Within r²SCAN, Sc2TaReC4 (P63/mmc) is found to have a G of 187 GPa and a tensile modulus of 454 GPa. Within r²SCAN, CaNb<sub>4</sub>O<sub>8</sub> (Cm) is found to have a G of 98 GPa and a tensile modulus of 249 GPa. GdCr<sub>2</sub>SbO<sub>6</sub> (Pc) was studied in r²SCAN, where its G equals 90 GPa and its tensile modulus equals 231 GPa. MnFeSi2 (P21) was studied in r²SCAN, where its G equals 109 GPa and its tensile modulus equals 276 GPa.